Calculated properties

Crystal & Space group & Case & Method & Remark & Result \\
\hline
SrGa$_{2}$Te$_{4}$ & Cccm & - & HSE06 + spin-orbit coupling & - & intrinsic Seebeck coefficient at 600 K -306 μV K⁻¹; intrinsic Seebeck coefficient at 900 K -246 μV K⁻¹ \\
TaFeRuGa & F$\bar{4}$3m & - & r2SCAN & - & electronic part of the relative permittivity (ε$_{el}$) 31.7; vibrational part of the static dielectric constant 23.6; refractive index 5.63; optical anisotropy Δn 0.000; reflectivity below the band gap 0.488; electronic polarizability α$_{e}$ 11.9 Å³ per formula unit \\
LiC$_{5}$H$_{3}$O$_{2}$N$_{4}$·2H$_{2}$O & P1 & valence-band holes & HSE06 + spin-orbit coupling & The holes are so heavy that they may hop rather than move in bands, which the calculation assumes & (PF/τ)_max (300 K) 6.0 ×10¹⁰ W/(m K² s); (PF/τ)_max (600 K) 5.4 ×10¹⁰ W/(m K² s); (PF/τ)_max (900 K) 4.1 ×10¹⁰ W/(m K² s) \\
Lu3NbO7 & P-1 & holes & HSE06 + spin-orbit coupling & - & S at carrier concentration 1e+18 cm⁻³ and T = 600 K 746 μV K⁻¹; S at carrier concentration 1e+19 cm⁻³ and T = 600 K 548 μV K⁻¹; S at carrier concentration 1e+20 cm⁻³ and T = 600 K 351 μV K⁻¹; S at carrier concentration 1e+21 cm⁻³ and T = 600 K 164 μV K⁻¹ \\
SrPdF$_{6}$ & R$\bar{3}$ & - & r2SCAN & - & α$_{e}$ 8.86; hole Fröhlich parameter α$_{h}$ 9.45; average LO phonon energy 36 meV \\
CdSnAsP & R3m & - & r²SCAN+rVV10 & - & calculated band-gap energy 0.00 eV \\
thulium rhodium carbide TmRh3C & Pm-3m & - & HSE06 & - & intrinsic carrier concentration n$_{i}$ at T = 300 K 4.7e+20 cm^-3; intrinsic carrier concentration n$_{i}$ at T = 600 K 4.9e+20 cm^-3; intrinsic carrier concentration n$_{i}$ at T = 900 K 5.6e+20 cm^-3 \\
ADP (ammonium dihydrogen phosphate) & I$\bar{4}$2d & valence-band holes & r²SCAN + spin-orbit coupling & The holes are so heavy that they may hop rather than move in bands, which the calculation assumes & (PF/τ)_max (300 K) 12 ×10¹⁰ W/(m K² s); (PF/τ)_max (600 K) 11 ×10¹⁰ W/(m K² s); (PF/τ)_max (900 K) 9.9 ×10¹⁰ W/(m K² s) \\
In$_{2}$Se$_{2}$S & I4$_{1}$md & - & r²SCAN+rVV10 & - & calculated band-gap energy 1.82 eV \\
BiSc(BO$_{3}$)$_{2}$ & R$\bar{3}$ & - & r2SCAN & - & phonon free energy F$_{ph}$(50 K) 92 meV atom⁻¹; phonon free energy F$_{ph}$(100 K) 91 meV atom⁻¹; phonon free energy F$_{ph}$(200 K) 82 meV atom⁻¹; phonon free energy F$_{ph}$(298 K) 67 meV atom⁻¹; phonon free energy F$_{ph}$(600 K) -10 meV atom⁻¹; phonon free energy F$_{ph}$(1000 K) -164 meV atom⁻¹ \\
ZrTa(PO$_{4}$)$_{3}$ & R3c & - & r2SCAN & - & rms atomic displacement of zirconium per Cartesian direction at 0 K 0.033 angstrom; rms atomic displacement of tantalum per Cartesian direction at 0 K 0.027 angstrom; rms atomic displacement of phosphorus per Cartesian direction at 0 K 0.040 angstrom; rms atomic displacement of oxygen per Cartesian direction at 0 K 0.063 angstrom \\
CuCo$_{4}$AlSe$_{8}$ & F$\bar{4}$3m & at 600 K & r2SCAN & - & cubic-to-harmonic force ratio in percent at classical thermal displacements 21; 4ph percentage of the scattering rate of heat-carrying modes 8; percent of lattice heat conduction due to interband phonon tunneling 4 \\
ordered Hf$_{0.5}$Ti$_{0.5}$S$_{2}$ & P2/m & - & r²SCAN+rVV10 & - & mean Hf on-site force constant 191 N/m; mean Ti on-site force constant 132 N/m; mean S on-site force constant 135 N/m \\
Li$_{3}$Ga(BO$_{3}$)$_{2}$ & P$\bar{1}$ & at 300 K & r2SCAN & - & ω at 50% κ$_{ph}$ accumulation 66 cm-1; ω at 90% κ$_{ph}$ accumulation 153 cm-1 \\
NiS$_{2}$O$_{6}$F$_{2}$ & P$\bar{3}$ & - & r²SCAN+U+rVV10 & - & volume per atom 12.6 A^3/atom \\
Cs$_{3}$Sr$_{2}$PaS$_{6}$ & C2/m & at 300 K & r²SCAN+rVV10 & - & phononic part of the thermal conductivity 1.8 W/m-K; κ$_{L}$ (isotopically pure) 1.8 W/m-K; lattice thermal conductivity κ$_{L}$ for 100 nm grains 1.3 W/m-K; lattice contribution to the thermal diffusivity 1.4 mm²/s; volumetric heat capacity at constant volume 1.25 MJ/(m³ K); anharmonic phonon linewidth as a percentage of phonon frequency (weighted by heat capacity) 1.6 \\
MgP$_{2}$ & Pna2$_{1}$ & at 600 K & r2SCAN & - & ω at 50% κ$_{ph}$ accumulation 55 cm-1; ω at 90% κ$_{ph}$ accumulation 128 cm-1 \\
Ca$_{2}$GaGeN & P2$_{1}$/m & valence-band holes & HSE06 + spin-orbit coupling & - & (PF/τ)_max (300 K) 6.2 ×10¹⁰ W/(m K² s); (PF/τ)_max (600 K) 20 ×10¹⁰ W/(m K² s); (PF/τ)_max (900 K) 38 ×10¹⁰ W/(m K² s) \\
BaIn$_{2}$Se$_{2}$S$_{2}$ & Cccm & - & r²SCAN+rVV10 & - & mean vibrational wavenumber of the Ba sublattice 83 cm-1; mean vibrational wavenumber of the In sublattice 125 cm-1; mean vibrational wavenumber of the Se sublattice 137 cm-1; mean vibrational wavenumber of the S sublattice 224 cm-1 \\
Bi$_{2}$SnSe$_{4}$ & R$\bar{3}$m & - & r²SCAN + spin-orbit coupling & The undoped crystal's own electrons and holes change the coefficient by 10 μV/K or more up to 10¹⁹ per cm³ at 300 K, up to 10²⁰ at 600 K and up to 10²⁰ at 900 K, and the second set's often at heavier doping and lower temperature too. Those values hang on the gap, and on giving electrons and holes the same relaxation time. r2SCAN usually makes a gap too narrow. HSE06 gives these bands a gap of 0.20 eV & intrinsic carrier concentration n$_{i}$ at T = 300 K 9.2e+17 cm^-3; intrinsic carrier concentration n$_{i}$ at T = 600 K 1.1e+19 cm^-3; intrinsic carrier concentration n$_{i}$ at T = 900 K 3.8e+19 cm^-3 \\
Ba$_{2}$InAlO$_{5}$ & Imma & - & r2SCAN & - & ω$_{LO}$,max 843 cm-1 \\
Tl3AsO4 & P63 & - & r2SCAN & without LO-TO splitting & ω$_{max}$(Γ) 797 cm-1 \\
HgCd$_{2}$S$_{3}$ & Cmc2$_{1}$ & - & r²SCAN+rVV10 and r²SCAN & - & elastic stiffness C11 83.2 GPa; elastic stiffness C12 55.1 GPa; elastic stiffness C13 48.0 GPa; elastic stiffness C22 83.4 GPa; elastic stiffness C23 48.3 GPa; elastic stiffness C33 94.4 GPa \\
PdNb$_{2}$O$_{6}$ & C2/c & at 300 K & r2SCAN & - & ω at 50% κ$_{ph}$ accumulation 63 cm-1; ω at 90% κ$_{ph}$ accumulation 187 cm-1 \\